Simulation summary

Calculations on Ta$_2$ReB$_2$ in P4/mbm with r²SCAN yield a magnetic moment per atom of 0.00 μB per atom.